r2SCAN+rVV10 run on PdTeSe3 (P-1) finished: Pugh's ductility index (B/G) = 1.82, vl = 2.72 km s⁻¹, transverse elastic wave velocity vt = 1.53 km s⁻¹, mean acoustic wave velocity = 1.70 km s⁻¹, Debye temperature θD = 169 K, theoretical minimum κL = 0.36 W/(m K)
DFT (r2SCAN) run on AgInF6 (R-3, #148) finished: Pugh's ductility index (B/G) = 1.43, vl = 3.49 km s⁻¹, transverse elastic wave velocity vt = 2.10 km s⁻¹, mean acoustic wave velocity = 2.32 km s⁻¹, Debye temperature θD = 288 K, theoretical minimum κL = 0.74 W/(m K)
DFT (r2SCAN) run on CuSc2B4O10 (P2_1/c, #14) finished: Pugh's ductility index (B/G) = 1.63, vl = 9.40 km s⁻¹, transverse elastic wave velocity vt = 5.46 km s⁻¹, mean acoustic wave velocity = 6.06 km s⁻¹, Debye temperature θD = 888 K, theoretical minimum κL = 2.7 W/(m K)
r2SCAN+rVV10 run on AgVP2Se6 (P1, #1) finished: Pugh's ductility index (B/G) = 1.90, vl = 3.27 km s⁻¹, transverse elastic wave velocity vt = 1.82 km s⁻¹, mean acoustic wave velocity = 2.03 km s⁻¹, Debye temperature θD = 211 K, theoretical minimum κL = 0.47 W/(m K)
r2SCAN+rVV10 run on AlTe (R-3m) finished: Pugh's ductility index (B/G) = 1.59, vl = 3.36 km s⁻¹, transverse elastic wave velocity vt = 1.97 km s⁻¹, mean acoustic wave velocity = 2.18 km s⁻¹, Debye temperature θD = 206 K, theoretical minimum κL = 0.41 W/(m K)
DFT (r2SCAN) run on BaSc2F8 (C2/m) finished: Pugh's ductility index (B/G) = 2.66, vl = 5.95 km s⁻¹, transverse elastic wave velocity vt = 2.98 km s⁻¹, mean acoustic wave velocity = 3.34 km s⁻¹, Debye temperature θD = 431 K, theoretical minimum κL = 1.2 W/(m K)
DFT (r2SCAN) run on La2PdPt3Ga2 (P3m1, #156) (remark: metallic, and in good metals electrons carry most of the heat) finished: Pugh's ductility index (B/G) = 3.00, vl = 3.69 km s⁻¹, transverse elastic wave velocity vt = 1.77 km s⁻¹, mean acoustic wave velocity = 1.99 km s⁻¹, Debye temperature θD = 216 K, theoretical minimum κL = 0.53 W/(m K)
DFT (r2SCAN) run on Hf2Zr2N3 (C2/m) (remark: metallic, and in good metals electrons carry most of the heat) finished: Pugh's ductility index (B/G) = 1.87, vl = 6.08 km s⁻¹, transverse elastic wave velocity vt = 3.40 km s⁻¹, mean acoustic wave velocity = 3.78 km s⁻¹, Debye temperature θD = 472 K, theoretical minimum κL = 1.3 W/(m K)